Computed values

With revPBE, we obtain for AlPO4 (space group I-4) (+2.4% uniaxial strain along [110]) a hole effective mass (harmonic mean over directions) of 3.355 mₑ. Calculations on T2-MgAl2C2 (space group P-3m1) (under biaxial strain of -2.4% in the (11-20) plane) with LDA (remark: doubtful) yield a hole effective mass (harmonic mean over directions) of 0.632 mₑ. With r²SCAN+D3(BJ), we obtain for BiOBr (space group P4/nmm) (on the lattice of BiOCl) (remark: doubtful) a hole effective mass (harmonic mean over directions) of 0.954 mₑ. With r2SCAN, we obtain for BaSrZr2O6 (space group Fm-3m) (remark: doubtful) a hole effective mass (harmonic mean over directions) of 1.277 mₑ. Calculations on CuMnO2 (space group P-1) with PBE (remark: doubtful) yield a hole effective mass (harmonic mean over directions) of 3.159 mₑ. With GLLB-SC, we obtain for 8H-ZnS (space group P63mc) (+2% biaxial strain in the (0001) plane, other dimensions held) a hole effective mass (harmonic mean over directions) of 0.449 mₑ. In the lab, unstrained ZnS (phase not stated) shows a hole mass of 0.57 m_e (weighted average). With GLLB-SC, we obtain for AgGaSeS (space group I2_12_12_1) a hole effective mass (harmonic mean over directions) of 0.424 mₑ. Calculations on GaAlBP3 (space group P3m1) with r2SCAN yield a hole effective mass (harmonic mean over directions) of 0.278 mₑ. Calculations on Pb7S6Se (space group C2/m) (under uniaxial strain of +1% in the [001] direction) with mBJ yield a hole effective mass (harmonic mean over directions) of 0.188 mₑ. Calculations on double perovskite Ba2YNbO6 with PBE yield a hole effective mass (harmonic mean over directions) of 1.310 mₑ. Calculations on Sr2Si (space group Pnma) with PBEsol (remark: doubtful: the gap is so narrow that the bands may be inverted) yield a hole effective mass (harmonic mean over directions) of 0.188 mₑ. Calculations on ZnCdW2O8 (space group P2) ([100] axis strained by +1.6%, remaining dimensions unchanged) with PBE (remark: doubtful) yield a hole effective mass (harmonic mean over directions) of 2.433 mₑ. With LDA, we obtain for W2Mo2S3Te5 (space group Pm) (under uniaxial strain of -0.75% in the [100] direction) a hole effective mass (harmonic mean over directions) of 2.371 mₑ. Calculations on Sc2CrFeO6 (space group R3) with RPBE (remark: doubtful) yield a hole effective mass (harmonic mean over directions) of 2.569 mₑ. With r2SCAN, we obtain for YLuAl2O6 (space group P-3m1) (under biaxial strain of +1% in the (10-10) plane) a hole effective mass (harmonic mean over directions) of 1.284 mₑ, an E(ε) − E(0) of 1.971 meV/atom and a half-trace of the in-plane stress tensor (compression negative) of 2.989 GPa. Calculations on Mg2GeSiO6 (space group R3) (under biaxial strain of +1% in the (0001) plane, other dimensions fixed) with PBE yield a hole effective mass (harmonic mean over directions) of 2.374 mₑ. Calculations on Mg3Cd3Zn2O8 (space group Pmm2) (under biaxial strain of -3% in the (001) plane) with PBE yield a hole effective mass (harmonic mean over directions) of 1.950 mₑ, an E(ε) − E(0) of 16.48 meV/atom and a half-trace of the in-plane stress tensor (compression negative) of -7.721 GPa. Calculations on a two-dimensional (2D) nanosheet of Bi2SeTe2 (in-plane uniaxial ε = -1%, ⊥ shortest lattice translation) with PBE (remark: doubtful: the k-points may have missed a band edge, or a crossing of bands) yield a hole effective mass (harmonic mean over directions) of 0.572 mₑ. Calculations on NaNbO3 (space group Amm2) (under uniaxial strain of -3% in the [010] direction) with PBE (remark: doubtful) yield a hole effective mass (harmonic mean over directions) of 1.603 mₑ. With PBEsol, we obtain for Ba3HfTi2O9 (space group P4/mmm) (at 3 GPa) (remark: doubtful) a hole effective mass (harmonic mean over directions) of 1.125 mₑ. With LDA, we obtain for GaAl2N3 (space group C222) (at 2.5 GPa) a hole effective mass (harmonic mean over directions) of 0.620 mₑ. With PBEsol, we obtain for AuCu2I3 (space group P3m1) a hole effective mass (harmonic mean over directions) of 0.310 mₑ. With PW91, we obtain for Sr2InVO6 (space group Fm-3m) (+1.5% shear strain between [110] and [001]) a hole effective mass (harmonic mean over directions) of 1.234 mₑ. Calculations on Sc4InN5 (space group R-3m) (shear strain of +1.12% between the [0001] and [1-100] directions) with PBEsol yield a hole effective mass (harmonic mean over directions) of 0.382 mₑ, an E(ε) − E(0) of 0.544 meV/atom and a shearing stress of 1.357 GPa. Calculations on Cd2Hg2Cl3I5 (space group Pmm2) (+3% biaxial strain in the (001) plane, other dimensions held) with PBE+D3(BJ) yield a hole effective mass (harmonic mean over directions) of 0.929 mₑ, an E(ε) − E(0) of 6.901 meV/atom and a half-trace of the in-plane stress tensor (compression negative) of 1.082 GPa. With PBE, we obtain for CuBiBr4 (space group R-3m) (remark: doubtful) a hole effective mass (harmonic mean over directions) of 1.187 mₑ. With PBEsol, we obtain for a two-dimensional (2D) nanosheet of ZrSSe (biaxial strain ε_∥ = +2%) a hole effective mass (harmonic mean over directions) of 0.202 mₑ, an E(ε) − E(0) of 7.474 meV/atom and a mean normal membrane stress (tension positive) of 1.623 N/m. With r2SCAN, we obtain for InAlB2N4 (space group Pm) (under biaxial strain of +1% in the (010) plane) (remark: doubtful) a hole effective mass (harmonic mean over directions) of 0.590 mₑ. With SCAN, we obtain for GaKO2 (space group P6_3/mmc) a hole effective mass (harmonic mean over directions) of 1.806 mₑ. With r2SCAN, we obtain for KSrCO3F (space group P-6m2) ([0001] axis strained by +4.5%, remaining dimensions unchanged) (remark: doubtful) a hole effective mass (harmonic mean over directions) of 1.980 mₑ. With r2SCAN, we obtain for Pb3ZrTi2O9 (space group Pmm2) (under biaxial strain of +3% in the (010) plane, other dimensions fixed) (remark: doubtful) a hole effective mass (harmonic mean over directions) of 0.601 mₑ. With PBEsol, we obtain for rhombohedral Ba2BiTaO6 ([0001] axis strained by +2%, remaining dimensions unchanged) (remark: doubtful) a hole effective mass (harmonic mean over directions) of 0.406 mₑ.